Cd1 Cu1 O4 V1 [Cmcm, No. 63]
functional: r²SCAN
total magnetic moment per atom: 0.00 Bohr magnetons per atom

K4 O12 Zr5 [P-3m1, No. 164]
functional: r²SCAN
formation energy: -3.20 eV atom⁻¹

weberite-type Gd$_{3}$NbO$_{7}$ [Cmcm, No. 63]
functional: r²SCAN
mass density: 7.48 g/cm3
formation energy ΔE$_{cp}$ relative to the most competing phases: -6 meV/atom
cohesive energy per atom: 7.03 eV atom⁻¹

Nb1 S1 Se1 [Pnnm, No. 58]
functional: r²SCAN+rVV10
calculated energy band gap: 0.00 eV

Al2 Si1 Te1 [Pna2$_{1}$, No. 33]
functional: r²SCAN
mass density: 3.30 g/cm3
formation energy ΔE$_{cp}$ relative to the most competing phases: 43 meV/atom
cohesive energy per atom: 3.72 eV atom⁻¹

Bi2O2(SO3) [P1]
functional: G₀W₀@r²SCAN
calculated G₀W₀ quasiparticle band gap: 3.64 eV

As8 Ga31 Sb24 W1 [Cm, No. 8]
functional: HSE06
calculated energy band gap: 0.52 eV

Be2 Mg1 Te3 [Cmc2$_{1}$, No. 36]
functional: r²SCAN
total magnetic moment per atom: 0.00 Bohr magnetons per atom